DFT results

* AlAs (aluminum arsenide), C_As-Si_Al, charge 0, C3v symmetry, local vibrational mode: the 3rd highest of 5 found about its light atoms, mostly of atoms other than the defect's Si and C, 2-fold degenerate, in a phonon gap: r2SCAN meta-GGA (remark: its lab check passed, but had no case like this; further local modes may be missing) harmonic wavenumber 292 cm-1, harmonic wavenumber (64-site cell, one k-point) 288 cm-1, harmonic wavenumber (³⁰Si in place of ²⁸Si at the defect's Si) 291 cm-1
* monoclinic Hf0.75Zr0.25O2, space group P21/c, doped with yttrium (12.5% of cation sites) and containing 3.12% compensating oxygen vacancies, stress-free, one quasi-random Hf21Zr7Y4O62 cell: HSE06 on r2SCAN+rVV10 geometries (remark: not checked against measurements) theoretical band gap (counting any defect levels) 5.14 eV
* an O vacancy with added H near the interface of SiO2 on the polar faces of GaN, 1.2 Å into the amorphous SiO2 from interface 1, the Ga face, (0001), of GaN against SiO2: HSE06 hybrid DFT (remark: one site in one model; includes a wider rearrangement of the stack; this method missed its lab check) transition level above valence band of GaN (+1/-1) 2.89 eV
* N diffusion along the Σ11 (332)[1-10] symmetric tilt grain boundary in bcc Ta: r2SCAN meta-GGA (remark: this method missed its lab check) energy of the substitutional N above the most stable state of N there 2.14 eV, energy of the interstitial N above the most stable state of N there 0.00 eV
* fluorine-terminated rutile SnO2(110) at 9.3 F nm⁻², reaction Sn(NH2)* + F* + NH3(g) → Sn(NH2)2* + HF(g) at a top Sn atom (originally bonded to 5 O and 1 F), 1.29 nm² cell: RPBE//r2SCAN+rVV10 (remark: not checked against measurements; a state may be metastable; sensitive to the slab's thickness) reaction energy of the ligand's uptake 2.55 eV
* clean GaN(10-10), reaction Mg(C5H5)2(g) → MgC5H5* + C5H5* (dissociative adsorption; MgC5H5 goes to the N atom and C5H5 to the Ga atom) at two top atoms that face each other across a trough (bare Ga and bare N), 1.32 nm² cell: r2SCAN+rVV10 zero-point correction to the reaction energy (from the separated reactants to the product) -0.01 eV
* AlN (aluminum nitride) (#216), substitutional O on the N site at the (111) intrinsic stacking fault, charge +1, relative to its site in the bulk on the polar fault's lower-energy side: PBEsol on rescaled r2SCAN geometries (VASP) (remark: not checked against measurements; uncertain by about 0.02 eV from the potential step across the fault) site energy (0.3 Å from the fault's middle towards the anion face, in hexagonal stacking) 0.315 eV, site energy (2.2 Å from the fault's middle towards the cation face, in hexagonal stacking) 0.075 eV, site energy (4.7 Å from the fault's middle towards the cation face, in cubic stacking) 0.004 eV
* [Zr(C6H5O3)(OH)(H2O)4]²⁺(aq), pentagonal bipyramidal, singlet, ligand bound by 1 carbonyl O and 1 phenolic O; ligand, in any protonation state: maltolate: ωB97M-V/SMD//B3LYP-D4 with 12 explicit outer waters total intrinsic atomic orbital charge on the outer waters 0.59 e
* aqueous Ge–N bond scission via acid hydrolysis with H3O⁺ in a GeF3-NH2 cluster representing the oxidized surface of germanium nitride, 3 further explicit waters, etchant at 1 mol/L, associative path: ωB97M-V/SMD//B3LYP-D4 (remark: this method missed its lab check) Gibbs energy of the fourth transition state relative to the separated reactants (Ge-N breaks and 2 H transfers, 25 °C) 34.0 kJ/mol, Gibbs energy of the product complex relative to the separated reactants (25 °C) -65.7 kJ/mol
* Ir(acac)(CO)2* → Ir(CO)2* + acac* on Ir(111) with 11.2 Al per nm² preadsorbed, 1.61 nm² cell, acac: acetylacetonate: harmonic transition-state theory on RPBE//rev-vdW-DF2 (remark: the surface itself rearranges; the layer rearranges into a higher form than its reference, and a lower one may exist; the search may have missed a lower arrangement of the layer; no saddle was found on the path; may be too fast, as any rise to the separated fragments isn't counted) log10 of the reaction probability per collision from the gas (300 °C) 0.0
* glassy Ta3N5, one Ar atom, at one cell's bottleneck, centred 1.65 Å from the nearest atom of the undisturbed glass, closest contact Ar to N 2.61 Å: r2SCAN on r2SCAN+rVV10 geometries (remark: not checked against measurements; a learned potential made the glass; bonds of the glass change; what the saddle joins is unconfirmed; the barrier is only a lower bound for its path; a lower path may be missing) barrier to permeation (highest point of the easiest path through the glass, relative to the free gas) 5.96 eV, barrier to diffusion (highest point of the easiest path through the glass, relative to the lowest site) 3.78 eV
* one bromine atom introduced into the amorphous Ru50Ta50 structure, in one cell, at the highest saddle of the easiest endless path, with nearby atoms Ru 2.43, Ta 2.49, Ta 2.50, Ru 2.53, Ta 2.62, Ru 2.70, Ru 2.76 Å away, without zero-point energy: r2SCAN meta-GGA (remark: not checked against measurements; a most stable site has a host atom moved to another place, and a lower one may have been missed; for H in metallic glasses such barriers are mostly above the measured ones; a learned potential made the glass) activation energy of diffusion 2.32 eV